1. GeI4Sn, sheet, +0.75% biaxial strain in its plane: PBE+D3(BJ) ionization potential 5.9 eV
2. orthorhombic CrCuO4Si (space group Pnma): PBE+U energy of formation -2.2 eV per atom
3. YSc4In3N8 (space group Pm): DFT-PBEsol volume 12 Å³ per atom
4. hexagonal Cu2SSe (space group P-6m2): MACE-MPA-0 (machine-learned potential) (remark: without LO-TO splitting) top optical phonon 323 cm⁻¹
5. tetragonal O2SnZn (space group P4mm): DFT (LDA) hole mass (harmonic mean over directions) 0.955 m_e
6. tetragonal AgLiO (space group P4/mmm): DFT-PBE energy of formation -0.9 eV per atom
7. trigonal Ge3Sn (space group P3m1), +0.5% biaxial strain in the (11-20) plane: revPBE+D3(BJ) calculated band gap 0.0 eV
8. rhombohedral Hg2STe (space group R3m), +1.5% uniaxial strain along [11-20], other dimensions held: DFT (LDA) density of states within about 0.2 eV of the Fermi level 0.072 states/eV per atom, energy relative to the unstrained cell 1.222 meV/atom, uniaxial stress, positive in tension 1.134 GPa
9. monoclinic Bi2SSb2Te5 (space group Pm): r2SCAN+rVV10 (remark: doubtful: it includes the strain energy of another functional's geometry) energy of formation -0.2 eV per atom
10. AuCu3-type Tl3Y (space group Pm-3m): DFT-r2SCAN (remark: doubtful: it includes the strain energy of another functional's geometry) energy of formation -0.3 eV per atom
11. Pb2SrZr3O9 (space group P4/mmm): DFT-PBEsol calculated smallest direct gap 2.651 eV
12. tetragonal GdNaO2 (space group I41/amd), +3% biaxial strain in the (001) plane, other dimensions held: r2SCAN0 calculated band gap 5.9 eV
13. orthorhombic CoFe5Mn2 (space group Amm2): PET-OMat-S (machine-learned potential) lowest optical phonon at the zone centre (negative if imaginary) 156.9 cm⁻¹
14. rock-salt GaN (space group Fm-3m), +0.8% uniaxial strain along [111]: GFN1-xTB (tight binding) energy relative to the unstrained cell 0.351 meV/atom, uniaxial stress, positive in tension 1.278 GPa
15. PdGe (space group Pnma), on the lattice of NiGe: DFT-PBE density of states within about 0.4 eV of the Fermi level 0.219 states/eV per atom
16. PtPdSi (space group F-43m): DFT-PBE (remark: without LO-TO splitting) top optical phonon 313 cm⁻¹
17. zincblende CdO: DFT-PBE shear modulus (Hill average) 17.84 GPa, Young's modulus (Hill average) 50.26 GPa, elastic constant C11 101.9 GPa, elastic constant C12 86.53 GPa, elastic constant C44 31.01 GPa
18. rhombohedral C2HfTi (space group R-3m), -2.25% biaxial strain in the (0001) plane: DFT-r2SCAN lattice constant a 3.110 Å, lattice constant c 15.70 Å, density 9.486 g/cm³, mean distance to the nearest neighbour 2.203 Å, shortest distance from Hf to its first shell of neighbours 2.259 Å, longest distance from Hf to its first shell of neighbours 2.259 Å
19. Hf6C5 (space group C2/m): PET-OMat-S (machine-learned potential) bulk modulus 204 GPa
20. trigonal Ca2CdMgO4 (space group P3m1): PET-OMat-S (machine-learned potential) (remark: without LO-TO splitting) top optical phonon 614 cm⁻¹
21. tetragonal Pd3Pt5 (space group I4/mmm), on the lattice of Ni5Pd3: DFT-PBE mean distance to the nearest neighbour 2.608 Å, mean distance from the Pt site to its 12 nearest neighbours 2.622 Å
22. trigonal CNTa4 (space group P31m): SevenNet-0 (machine-learned potential) (remark: without LO-TO splitting) top optical phonon 584 cm⁻¹
23. monoclinic C4Ta3W (space group C2/m), C2/m order with 46% unlike pairs: PW91 density of states within about 0.4 eV of the Fermi level 0.287 states/eV per atom
24. AuGaBi2 (space group P4/mmm): MACE-MPA-0 (machine-learned potential) shear modulus (Hill average) 5.57 GPa, Young's modulus (Hill average) 16.19 GPa, Poisson's ratio (Hill average) 0.455, longitudinal speed of sound in a polycrystal 2.441 km/s, transverse speed of sound in a polycrystal 0.702 km/s, elastic Debye temperature 81.31 K